Computed values

* BiSb<sub>3</sub>Se<sub>2</sub>Te<sub>4</sub> (R3m): rVV10 average volume per atom 32.6 Å3/atom